Within DFT (r2SCAN), InGaN2(120) surface [No. 26] is found to have a surface energy γ of 1.64 J/m^2.
Within DFT (r2SCAN), Sr3Si4(001) surface [No. 71] is found to have a surface energy γ of 0.47 J/m^2.
The (0001) surface of hcp Hf [P63/mmc] was studied in DFT (r2SCAN), where its surface energy γ equals 1.95 J/m^2.
Within DFT (r2SCAN), the (001) surface of Sc4AgCd3 [P4/mmm] is found to have a surface energy γ of 1.35 J/m^2.
Within r²SCAN+rVV10, Cu16Hg7RhSi8Te24S8(11-1) surface [No. 8] is found to have a surface energy γ of 0.50 J/m^2.
Hf6Ni16Ge7(111) surface [No. 225] (no spin) was studied in DFT (r2SCAN), where its surface energy γ equals 2.18 J/m^2.
farringtonite magnesium phosphate(011) surface was studied in DFT (r2SCAN), where its surface energy γ equals 0.76 J/m^2.
Within r²SCAN+rVV10, tristrontium aluminate(3-1-21) surface [No. 148] (remark: may be polar) is found to have a surface energy γ of 1.35 J/m^2.
ScNi5(11-21) surface [No. 191] was studied in DFT (r2SCAN), where its surface energy γ equals 2.12 J/m^2.
γ-zirconium monohydride(100) surface [No. 131] was studied in DFT (r2SCAN), where its surface energy γ equals 1.88 J/m^2.
FeCo4Ga3(104) surface [No. 123] was studied in DFT (r2SCAN), where its surface energy γ equals 1.92 J/m^2.
Within r²SCAN+rVV10, the (011) surface of RhAs [Pnma] is found to have a surface energy γ of 1.07 J/m^2.
Within DFT (PBEsol), the (001) surface of Sr23BeHf4O32 [Cm] (remark: may be polar) is found to have a surface energy γ of 0.60 J/m^2.
Within DFT (r2SCAN), the (100) surface of Zr6RuO [P-1] is found to have a surface energy γ of 1.65 J/m^2.
The (101) surface of Hf4N5 [C2/m] was studied in DFT (r2SCAN), where its surface energy γ equals 1.58 J/m^2.
Within r²SCAN+rVV10, antiperovskite La3SnC(210) surface is found to have a surface energy γ of 1.08 J/m^2.